{"compound": "AlAuClBr3", "system": "bromine-site iodine (site 2 of 3) in a sheet, 1 of 18 replaced", "method": "LDA", "remark": "doubtful", "ionization potential [eV]": 6.89}
{"compound": "TaSn2TiSe8", "space_group": "P2/m", "method": "r2SCAN+D3(BJ)", "formation enthalpy [eV per atom]": -0.73}